Simulation summary

DFT (r2SCAN) run on FeO₂Br [C2/m] finished: ⟨dNN⟩ (Br site, 2-fold coordination) = 2.061 Å
SevenNet-0 (machine-learned potential) run on MgHfF6 [P-31c] finished: cell volume per atom = 14.4 Å³ per atom